Simulation summary

Task: estimate the PET-OMat-S (machine-learned potential) result for Mn2NiSn (Ama2).
Answer: lowest q = 0 optical phonon frequency ν$_{opt}$ (minus sign if imaginary) 113.7 cm-1